DFT results

Task: estimate the GFN1-xTB (tight binding) result for TiO3 (Cmcm).
Answer: hole conductivity effective mass (directional harmonic mean) 1.576 m_0

Q: What does DFT-r2SCAN give for Pb3Mg2Se5 (R-3m)?
A: The hole conductivity effective mass (directional harmonic mean) is 0.202 m_0.

Task: estimate the DFT-r2SCAN result for CaTiF6 (Fm-3m) (+1% biaxial strain in the (001) plane) (remark: doubtful).
Answer: hole conductivity effective mass (directional harmonic mean) 4.923 m_0

Q: What does vdW-DF-cx give for C12H4N2Te2 (P-1) (remark: doubtful)?
A: The hole conductivity effective mass (directional harmonic mean) is 3.303 m_0.